Q: What does MACE-MPA-0+D3(BJ) (machine-learned potential) give for γ-InSe [R3m] (-1.2% biaxial strain in the (10-10) plane)?
A: The volume per atom is 30 Å^3/atom.

Q: What does r2SCAN meta-GGA give for ordered Cd2PdGa0.5Al0.5 [P-6m2, hexagonal]?
A: The volume per atom is 18 Å^3/atom.

Q: What does r2SCAN meta-GGA give for KMgBiI6 [P312] (+1.5% biaxial strain in the (0001) plane)?
A: The volume per atom is 45 Å^3/atom.

Q: What does r2SCAN meta-GGA give for Pt2Co5Cu [Cmmm]?
A: The volume per atom is 12 Å^3/atom.

Q: What does vdW-DF-cx give for ZnTlN3O6 [R3, rhombohedral] (remark: doubtful: it includes the strain energy of another functional's geometry)?
A: The enthalpy of formation is -0.6 eV atom⁻¹.

Q: What does r2SCAN meta-GGA give for ordered Sn0.25Si0.25Ge0.5 [Pmm2, orthorhombic]?
A: The volume per atom is 25 Å^3/atom.

Task: estimate the rVV10 result for C14H8O2 [P21/c] (at 1 GPa) (remark: doubtful).
Answer: orientationally averaged effective hole mass (harmonic average) 4.487 m_e

Task: estimate the r2SCAN meta-GGA result for In3GaAs3Sb [P4/mmm].
Answer: optical reflectivity at a wavelength of 589 nm 63.40 %, refractive index n (λ = 589 nm) 4.535, refractive index n (λ = 193 nm) 1.130 and extinction coefficient at 193 nm 1.840

Q: What does rigid-ion Morse (force field) give for strontium orthostannate (Sr2SnO4) [P42/ncm, tetragonal] (+1% uniaxial strain parallel to [001]) (remark: doubtful)?
A: The volume per atom is 15 Å^3/atom.

Task: estimate the DFT-LDA result for Zr2CoSi3 [P63/mmc, hexagonal] (remark: doubtful: it includes the strain energy of another functional's geometry).
Answer: enthalpy of formation -0.8 eV atom⁻¹

Q: What does DFT (PBEsol) give for Y2GaAl4Si [Amm2, orthorhombic] (+1.5% biaxial strain parallel to (001))?
A: The volume per atom is 19 Å^3/atom.

Task: estimate the r2SCAN+rVV10 result for Y2Ag2Cd3 [C2/m, monoclinic].
Answer: enthalpy of formation -0.3 eV atom⁻¹

Task: estimate the HSE06 hybrid DFT result for W5Cu [P4/mmm].
Answer: theoretical E_gap 0.0 eV

Q: What does PBEsol+U give for Ca2VO4 [I-42d, tetragonal] (AFM, alternating (001) planes) (remark: doubtful: it includes the strain energy of another functional's geometry)?
A: The energy difference E − E_FM (reference initialized as FM) is -5.64 meV per V atom.

Task: estimate the r2SCAN+D3(BJ) result for C4H9N5 [C2/c, monoclinic].
Answer: electron effective mass 3.99 m_e

Q: What does AM05 give for SrLaCu2Sn12 [I4/mmm, tetragonal]?
A: The near-Fermi-level density of states (DOS, window half-width ≈ 0.4 eV) is 0.487 states/eV per atom.

Task: estimate the N12 result for Sr2TaNO3 [Immm, orthorhombic] (+3% (001) biaxial strain, out-of-plane dimension fixed).
Answer: theoretical E_gap 0.8 eV

Q: What does DFT (PBEsol) give for HfV5Cr2 [I4/mmm, tetragonal]?
A: The bulk modulus K is 191 GPa.

Task: estimate the PET-OMat-S (machine-learned potential) result for FeSi5 [I4/mcm].
Answer: enthalpy of formation 0.0 eV atom⁻¹

Task: estimate the r2SCAN meta-GGA result for Hf4Fe3Pt [Pmmm, orthorhombic] (ferromagnetic configuration).
Answer: volume per atom 16 Å^3/atom

Task: estimate the DFT-LDA result for TiNb3S8 [P-3m1, trigonal].
Answer: near-Fermi-level density of states (DOS, window half-width ≈ 0.4 eV) 0.478 states/eV per atom

Q: What does optB86b-vdW give for Mo3Se4 [R-3m] (on the lattice of Bi3Se4)?
A: The near-Fermi-level density of states (DOS, window half-width ≈ 0.2 eV) is 0.809 states/eV per atom.

Q: What does HSE06 hybrid DFT give for cadmium metastannate (CdSnO3) [R-3, rhombohedral] (under 10 GPa) (remark: doubtful)?
A: The orientationally averaged effective hole mass (harmonic average) is 2.451 m_e.

Q: What does MEAM (force field) give for Fe4CoNi15 [P4/mmm] (-3% uniaxial strain along [110], other dimensions held)?
A: The strain energy is 11.26 meV per atom and the uniaxial stress (tension positive) is -11.35 GPa.

Task: estimate the DFT (PBEsol) result for Ta4VPd [Amm2] (+1% uniaxial strain along [100]).
Answer: near-Fermi-level density of states (DOS, window half-width ≈ 0.2 eV) 0.917 states/eV per atom, strain energy 0.715 meV per atom and uniaxial stress (tension positive) 1.477 GPa

Task: estimate the HSE06 hybrid DFT result for BeCdSeTe [P-4m2].
Answer: theoretical E_gap 2.1 eV

Q: What does SevenNet-0 (machine-learned potential) give for ZrTaNb [P3m1] (-3.6% biaxial strain in the (0001) plane)?
A: The volume per atom is 19 Å^3/atom.

Q: What does vdW-DF3-opt2 give for SrPbGe2O6 [Fm-3m, cubic] (+0.75% uniaxial strain parallel to [111])?
A: The strain energy is 0.615 meV per atom and the uniaxial stress (tension positive) is 2.492 GPa.

Task: estimate the TPSSh result for ordered Cd0.5Mg0.5S [Cmc21, orthorhombic].
Answer: theoretical minimum direct band gap 2.051 eV

Q: What does r2SCAN+rVV10 give for tin diselenide (SnSe2) [R-3m, rhombohedral]?
A: The mass density is 5.766 g cm⁻³, the nearest-neighbor distance averaged over all atoms is 2.715 angstrom, the lattice constant a is 3.830 angstrom, the length of lattice vector c is 37.64 angstrom and the ⟨d⟩ from the Sn site to its 6 NNs is 2.716 angstrom.
When SnSe2 (trigonal, P-3m1) is measured, the density is 6.01 g/cm³.

Q: What does mBJ give for LaCrO3 [R-3c] (+3% biaxial strain in the (10-10) plane, other dimensions held) (remark: doubtful)?
A: The electron effective mass is 1.20 m_e.

Task: estimate the PET-OMAD-S (machine-learned potential) result for Ga4P3Bi [I-42m].
Answer: volume per atom 22 Å^3/atom